Ru2Ir2CuAl3 [R-3m], (10-10) surface, 3.6 Å film / DFT (LDA) (remark: doubtful: it includes the strain energy of another functional's geometry) / surface energy γ 3.10 J/m2
NbPt₄Pd₂ (1 0 0) surface [C2/m], t_film = 8.7 Å / optPBE-vdW (remark: doubtful: it includes the strain energy of another functional's geometry) / surface energy γ 1.96 J/m2